Simulation summary

We ran DFT (PBEsol) on Ni2PtCo3 in No. 156 and found that its E_f is 0.06 eV atom⁻¹. When Ta5NbS8 in Pm is calculated with PET-MAD-S 1.6 (machine-learned potential), the E_f is -1.22 eV atom⁻¹. We ran SOGGA on Mg2OsRuO8 in P2 (remark: doubtful: it includes the strain energy of another functional's geometry) and found that its E_f is -1.52 eV atom⁻¹. When SnHg2GeAs4 in No. 82 is calculated with AM05 (remark: doubtful: it includes the strain energy of another functional's geometry), the E_f is -0.09 eV atom⁻¹. When La8P4S3 in No. 12 is calculated with hybrid DFT (HSE06), the E_f is -1.95 eV atom⁻¹. We ran DFT-LDA on CuAg4 in No. 63 (remark: doubtful: it includes the strain energy of another functional's geometry) and found that its E_f is 0.09 eV atom⁻¹. When Ti4SnC2P in P-6m2 is calculated with DFT (PBEsol), the E_f is -0.98 eV atom⁻¹. We ran hybrid DFT (HSE06) on ZrV4Ru5 in P4/mmm (remark: doubtful: it includes the strain energy of another functional's geometry) and found that its E_f is -0.45 eV atom⁻¹.